Simulation summary

CaCu5-type lanthanum pentanickel(10-11) (terminated by half a plane of Ni, with Ni and LaNi2 beneath) was studied in r2SCAN, where its outer atoms move out from slab middle (Ni) equals -0.15 Å.
Sr2AlMoO6(110) in I4/mmm (terminated by half a plane of Sr2O2, with AlMoO4 and Sr2O2 beneath) was studied in r²SCAN+U, where its outer atoms move out from slab middle (Sr) equals -0.31 Å and its outer atoms move out from slab middle (O) equals -0.06 Å.
FeCr2Se4(100) in C2/m (Cr-terminated, with Se beneath) was studied in r2SCAN, where its outer atoms move out from slab middle (Cr) equals -2.69 Å.
Within r2SCAN, the (011) facet of Ag2SiO3 (silver metasilicate) in P212121 (Ag-terminated, with half a plane of Ag and O beneath) is found to have an outer atoms move out from slab middle (Ag) of -0.55 Å.
Sc2Ti2O7(111) in C2/m (O-terminated, with O and Sc beneath) was studied in r2SCAN, where its outer atoms move out from slab middle (O) equals -0.07 Å.
CeMg2Ni9(01-12) in R-3m (terminated by 3 Ni, with Mg beneath) was studied in r2SCAN, where its outer atoms move out from slab middle (Ni) equals -0.11 Å.
Within r2SCAN, Pr2Ni2Cd(100) in P4/mbm (terminated by half a plane of Cd, with Ni beneath) is found to have an outer atoms move out from slab middle (Cd) of -0.18 Å.
Within r2SCAN, MgHfRhIr(100) in F-43m (terminated by half a plane of MgHf, with RhIr beneath) is found to have an outer atoms move out from slab middle (Mg) of 0.03 Å and an outer atoms move out from slab middle (Hf) of -0.30 Å.
Within r2SCAN, Rb4Au7Sn2(01-12) in R-3m (Au-terminated, with 2 Rb beneath) is found to have an outer atoms move out from slab middle (Au) of -0.08 Å.
Within r2SCAN, BaPtAs2(010) in Cmcm (As-terminated, with Ba beneath) is found to have an outer atoms move out from slab middle (As) of -0.17 Å.
The (10-10) surface of Pd25Ge9 in P-3 (ending in Pd over Pd and Pd4Ge3) was studied in r2SCAN, where its outer atoms move out from slab middle (Pd) equals -0.26 Å.
TiRhPtIn(001) in I-4m2 (terminated by half a plane of RhPt, with TiIn beneath) was studied in r2SCAN, where its outer atoms move out from slab middle (Rh) equals -0.37 Å and its outer atoms move out from slab middle (Pt) equals -0.34 Å.
Y3Zn4Ga4(001) in Immm (Ga-terminated, with 2 Zn beneath) was studied in r2SCAN, where its outer atoms move out from slab middle (Ga) equals -0.21 Å.
Within r2SCAN, the (10-10) facet of W2C (tungsten semicarbide) in P-31m (terminated by half a plane of W2C, with W2C beneath) is found to have an outer atoms move out from slab middle (W) of -0.28 Å and an outer atoms move out from slab middle (C) of 0.07 Å.
Within r2SCAN, the (10-10) surface of Zr2TiC3 in P-3m1 (ending in C (out of ZrC) over Zr (out of ZrC) and TiC) is found to have an outer atoms move out from slab middle (C) of -0.42 Å.
Within r²SCAN+U, the (10-14) surface of InCrF6 in R-3 (ending in F over F and InCrF2) is found to have an outer atoms move out from slab middle (F) of 0.43 Å.
Within r2SCAN, HfCu2P2(0001) in P-3m1 (Cu-terminated, with P beneath) is found to have an outer atoms move out from slab middle (Cu) of -0.39 Å.
Within r2SCAN, SrGa2(P2O7)2(001) in P-1 (terminated by half a plane of SrGa, with O beneath) is found to have an outer atoms move out from slab middle (Ga) of -0.86 Å and an outer atoms move out from slab middle (Sr) of -0.38 Å.
LaSiO3F(10-10) in P-62c (terminated by 2 O, with 2 La beneath) was studied in r2SCAN, where its outer atoms move out from slab middle (O) equals -0.06 Å.
ErNiSn(101) in Pnma (Er-terminated, with ErNiSn beneath) was studied in r2SCAN, where its outer atoms move out from slab middle (Er) equals -0.18 Å.
Pt3Si(11-1) in C2/m (Pt-terminated, with PtSi beneath) was studied in r2SCAN, where its outer atoms move out from slab middle (Pt) equals -0.25 Å.
Within r2SCAN, the (110) facet of scheelite-type barium molybdate(VI) (O-terminated, with O beneath) is found to have an outer atoms move out from slab middle (O) of -0.13 Å.
Within r2SCAN, Sc6AsS4(100) in Cmcm (Sc6AsS4-terminated, with Sc6AsS4 beneath) is found to have an outer atoms move out from slab middle (As) of 0.03 Å and an outer atoms move out from slab middle (S) of 0.10 Å.
Tl3V5O14(10-10) in P31m (O-terminated, with Tl beneath) was studied in r2SCAN, where its outer atoms move out from slab middle (O) equals -0.05 Å.
Within r2SCAN, o-Mo9Se11(001) (terminated by 3 Se, with 3 Mo beneath) is found to have an outer atoms move out from slab middle (Se) of 0.02 Å.
Within r2SCAN, the (010) surface of ScNiGa2 in Cmcm (ending in Sc over 2 Ga) is found to have an outer atoms move out from slab middle (Sc) of -0.20 Å.
rhombohedral lanthanum cobalt manganese oxide(11-20) (O-terminated, with O and O beneath) was studied in r²SCAN+U, where its outer atoms move out from slab middle (O) equals -0.28 Å.
RbGdTe4(100) in P4/nbm (terminated by 2 Te, with RbGd beneath) was studied in r²SCAN+rVV10, where its outer atoms move out from slab middle (Te) equals 0.07 Å.
Within r2SCAN, AuBe(110) in P213 (Be-terminated, with AuBe beneath) is found to have an outer atoms move out from slab middle (Be) of -0.41 Å.
Within r2SCAN, the (10-10) surface of hcp Tc in P63/mmc (ending in Tc over Tc) is found to have an outer atoms move out from slab middle (Tc) of -0.11 Å.
Within r²SCAN+rVV10, Ba2CaTe3(10-11) in P-3m1 (terminated by half a plane of Te, with Ba, Te and Ca beneath) is found to have an outer atoms move out from slab middle (Te) of 0.18 Å.
Within r²SCAN+rVV10, the (212) surface of CaB3O3(OH)5·H2O in P-1 (ending in H over OH (out of BO3H3), CaOH2 (out of CaBO3H2), half a plane of O, H, half a plane of O, BO2 (out of CaBO3H2), BO, BO3H3, 2 H, BO2H2 (out of BO3H3), BO, CaBO3H2, 2 O and H) is found to have an outer atoms move out from slab middle (H) of 0.07 Å.